Simulation summary

At the WC level, MgSc3Ru2 in P4/mmm (remark: doubtful: it includes the strain energy of another functional's geometry) shows a ΔE_f of -0.45 eV/atom. According to DFT-PBEsol, Mg₂AlGeP in P2₁/m has a ΔE_f of -0.31 eV/atom. At the DFT (LDA) level, CaHgF₄ in P4/mmm shows a ΔE_f of -2.89 eV/atom. At the DFT-PBEsol level, CaYPd₄Al₂ in P-6m2 shows a ΔE_f of -0.85 eV/atom. At the DFT-HSE06 level, Cu₂InAlS₄ in I-4 shows a ΔE_f of -0.81 eV/atom. According to DFT-PBEsol, La2PtS in R-3m has a ΔE_f of -1.55 eV/atom. According to MACE-MPA-0 (machine-learned potential), Ti₅Ru₄Al in P4/mmm has a ΔE_f of -0.67 eV/atom. According to DFT-HSE06, ScGeIO₆ in P312 has a ΔE_f of -1.27 eV/atom. According to optB86b-vdW, Ca3CoO6 in C2/m (remark: doubtful: it includes the strain energy of another functional's geometry) has a ΔE_f of -2.20 eV/atom. At the OFR2 level, AlWCN in P3m1 shows a ΔE_f of -0.33 eV/atom. According to DFT (LDA), Cd₃ZnTe₄ in Amm2 has a ΔE_f of -0.37 eV/atom. At the vdW-DF-cx level, Re2As3P5 in P1 (remark: doubtful: it includes the strain energy of another functional's geometry) shows a ΔE_f of -0.11 eV/atom.